Task: estimate the r2SCAN result for WB₆ in Pm-3m.
Answer: formation energy 0.83 eV/atom

Task: estimate the r2SCAN+U result for Ca₂NiF₇ in C2/m.
Answer: volume 13.7 Å³/atom